Simulation summary

r2SCAN meta-GGA run on (1 0 0) K2NiF4-type Ba2ZrO4 surface, film thickness 8.3 Å finished: ionisation energy = 3.92 eV
HSE06 hybrid DFT run on (1 1 0) Ga2PSb surface (I-42d), film thickness 16.3 Å finished: ionisation energy = 5.28 eV
HSE06 hybrid DFT run on (11-20) CsLiTiF6 surface (P312), film thickness 10.6 Å finished: ionisation energy = 8.14 eV
BEEF-vdW run on TaMoSe4 (Cm), two-dimensional crystal, 1L finished: ionisation energy = 5.63 eV
HSE06 hybrid DFT run on BaVNiP2 (I-4m2), (100) surface, 7.7 Å film finished: ionisation energy = 3.89 eV
rVV10 run on C3N2H4I (C2/m), two-dimensional crystal, 2L finished: ionisation energy = 5.56 eV
HSE06 hybrid DFT run on Ge6SnSe8, neutral Ge vacancy (VGe) in a sheet, periodic cell with 30 atoms finished: ionisation energy = 5.72 eV
optB88-vdW run on (1 1 0) SrSb2 surface (P21/m), film thickness 6.4 Å finished: ionisation energy = 4.31 eV